{"compound": "the gas-phase ligand exchange TiHCl3 + BH3 → TiH2Cl2 + BH2Cl", "method": "CCSD(T)//ωB97X-D3(BJ)", "remark": "not checked against measurements", "enthalpy change from reactants to products at 298 K [kJ/mol]": 104.8}
{"compound": "anatase (TiO2)", "system": "Au_i migration, path: the lowest for long-range travel, charge +3", "method": "HSE", "remark": "not checked against measurements", "activation energy for migration [eV]": 1.88, "ΔVm (> 0 if the migration barrier rises under compression) [Å³]": 3.2, "slope of migration energy vs. tensile biaxial strain in the (001) plane [meV/%]": 21, "minimum strain derivative of the migration barrier over orientations, uniaxial stress along [100] (tensile strain positive) [meV/%]": -82, "maximum strain derivative of the migration barrier over orientations, uniaxial stress along [100] (tensile strain positive) [meV/%]": 99}